Calculated properties

r2SCAN meta-GGA predicts that NaLuF4 (Pnma) has a density ρ of 6.49 g/cm^3, a ΔE vs. competing phases of -37 meV atom⁻¹ and a cohesive energy of 5.44 eV per atom. r2SCAN meta-GGA predicts that BaIr4Ge4 (I4/m) has a density ρ of 11.55 g/cm^3, a ΔE vs. competing phases of 111 meV atom⁻¹, a cohesive energy of 5.54 eV per atom and a N(EF) of 0.42 per eV per atom. r2SCAN+rVV10 gives NdTh (R-3m) a density ρ of 9.42 g/cm^3, a ΔE vs. competing phases of 22 meV atom⁻¹ and a N(EF) of 1.28 per eV per atom. r2SCAN meta-GGA predicts that CoNiSi (C2/m) (ISPIN = 1) has a density ρ of 7.75 g/cm^3, a cohesive energy of 5.02 eV per atom and a N(EF) of 0.639 per eV per atom.